crystal; space group; case; functional; remark; result
RhSi; Pnma; Al diffusing interstitially, lattice parameters b < a < c; optB86b-vdW on r2SCAN geometries; not checked against measurements; "migration energy along [010] 0.28 eV; in-plane migration barrier, (100) plane 0.59 eV; barrier to long-range 3D migration 1.51 eV; solution energy at the highest saddle point, relative to bulk Al 2.17 eV; energy of the true interstitial relative to the lowest-energy configuration, in which it occupies a host site 0.04 eV; diffusion barrier between interstitial sites, excluding paths that rest on a host atom's site 1.91 eV"
reaction Hf(NH2)(Cp)* + H* → Hf(NH2)* + CpH* on Hf/N-terminated HfN(100); -; -; optB88-vdW//rev-vdW-DF2; this method puts whole depositions too far uphill; Δ_rE for separately adsorbed species 1.83 eV